Computed values

When hexagonal CaTa4O11(11-20) with a cubic SrHg(110) overlayer is calculated with r2SCAN+rVV10, the closest atomic contact across the interface is 2.35 Å and the interfacial dipole energy is -1.00 eV. We ran r2SCAN+rVV10 on tetragonal manganese aluminum (001) with a hexagonal tantalum diboride (10-12) overlayer and found that its work of separation is 3.75 J/m^2, its closest atomic contact across the interface is 2.04 Å and its contact potential difference is 1.19 eV. When zirconia covered by largely disordered BePt is calculated with DFT-r2SCAN (remark: a learned potential made the glass), the electrode work function (WF) after interface cleavage is 4.409 eV and the unrelaxed work of separation is 2.982 J/m^2. We ran r2SCAN+rVV10 with HSE06 band edges on F-43m ZnSe(110) on F-43m GaAs(110) and found that its VBO (ZnSe − GaAs) is -1.01 eV. Measurements on the interface of GaAs with ZnSe find a valence band offset of 1 eV (GaAs's edge is the higher, approximate value). We ran r2SCAN+rVV10 on hexagonal tantalum diboride (10-12) with an orthorhombic Ti3B4(001) overlayer and found that its work of separation is 4.86 J/m^2, its closest atomic contact across the interface is 2.42 Å and its contact potential difference is -0.20 eV. When a film of ZrNi2Ga on germanium(110) is calculated with DFT-r2SCAN, the specific interfacial energy is 0.28 J/m^2. When rhombohedral Al6Ge5(10-11) with a rhombohedral potassium bromate (11-20) overlayer is calculated with r2SCAN+rVV10, the work of separation is 2.53 J/m^2, the closest atomic contact across the interface is 1.70 Å and the interfacial dipole energy is -0.72 eV. We ran r2SCAN+rVV10 on trigonal lanthanum oxysulfide (0001) with a tetragonal barium orthostannate (001) overlayer and found that its work of separation is 0.54 J/m^2, its closest atomic contact across the interface is 2.64 Å and its interfacial dipole energy is -1.10 eV. When a film of YIr2 on zinc oxide (000-1) is calculated with r2SCAN with HSE06 band edges (remark: this method failed its lab check), the barrier height ΦBn is -0.99 eV and the barrier height ΦBp is 3.49 eV. We ran a dielectric-dependent hybrid + spin-orbit coupling on the Sr0.5Pb0.5Sn0.5Ti0.5O3/KTa0.75Nb0.25O3 heterojunction grown on BaTiO3(001) and found that its VBO (Sr0.5Pb0.5Sn0.5Ti0.5O3 − KTa0.75Nb0.25O3) is 0.706 eV, its theoretical band gap Eg of Sr0.5Pb0.5Sn0.5Ti0.5O3 is 3.816 eV and its theoretical band gap Eg of KTa0.75Nb0.25O3 is 3.445 eV. We ran r2SCAN+rVV10 on Cu3Au(111)/Ta-ended ditantalum boride (001) (CuAl2 structure) and found that its work of separation is 4.03 J/m^2, its work of adhesion (capped at twice the metal surface energy) is 3.26 J/m^2, its contact angle is 0 degrees and its metal–substrate distance is 2.14 Å. When zirconia covered by largely disordered ReTl, with 2 O/nm² at the interface is calculated with DFT-r2SCAN (remark: a learned potential made the glass; this method failed its lab check), the effective work function (EWF) is 4.377 eV.